Simulation summary

## Al(N(CH3)2)2(acac)* → Al(N(CH3)2)2* + acac* on the Al/Co-terminated CoAl(110) surface, acac: acetylacetonate
harmonic transition-state theory on RPBE//rev-vdW-DF2 results
remark: the reactant is unbound in this method, so this means little
log10 of the forward rate constant in s⁻¹ (200 °C): 7.2
log10 of the forward rate constant in s⁻¹ (300 °C): 8.4
log10 of the forward rate constant in s⁻¹ (400 °C): 9.3